Computed values

formula  symmetry  method  magnetic moment per atom [μB per atom]
rock-salt LaN  Fm-3m  r²SCAN+rVV10  0.00
A15 AuTi3  -  r²SCAN  0.00
Na2SrCoO4  I-42m  r²SCAN+U  0.62
Lu2I5Cl  F222  r²SCAN  0.00
trigonal Ga2Hg  P-3m1  r²SCAN+rVV10  0.00
ZrMoN2  Pnma  r²SCAN  0.00
In4AsSe  P-3m1  r²SCAN  0.00
monoclinic SnGa2In2Te4  C2  r²SCAN+rVV10  0.00
tetragonal LaSbSe  P4/nmm  r²SCAN+rVV10  0.00
Zn2AsN3  Cmc21  r²SCAN+rVV10  0.00
orthorhombic ruthenium diarsenide  Cmce  rev-vdW-DF2  0.00
cubic Al2BeS4  Fd-3m  r²SCAN+rVV10  0.00